According to DFT (r2SCAN), a Zn atom (bonded to 4 O; to 5 O without the defect; 2.45 Å from the defect) at an O vacancy (charge +2; the missing O was bonded to 1 In, 1 Ga and 2 Zn; nearest metals In at 2.3 Å, Zn at 2.4 Å, Zn at 2.5 Å, Ga at 2.8 Å and Zn at 3.4 Å) in reduced-density amorphous InGaZnO4 (ρ = 5.24 g cm⁻³) (remark: not checked against measurements; a learned potential made the glass; without the cell's charged background, about 0.2 eV higher per unit of positive charge; with the core hole its sign may differ) has an initial-state Zn 1s binding-energy shift (relative to its element's mean in the defect-free film) of 0.61 eV and an initial-state Zn 1s binding-energy shift (relative to the same atom without the defect) of 0.39 eV.